{"formula": "α-cristobalite SiO2(101) surface with 4.9 single silanol groups per nm²", "case": "reacted HNCO (turned into CH2NO2 (with OH from the slab, on Si)), at a coverage of 0.61/nm²", "xc": "r2SCAN on r2SCAN+rVV10 geometries", "remark": "other products may be lower", "vacuum level with the adsorbate relative to that of the adsorbate-free surface [eV]": -0.10}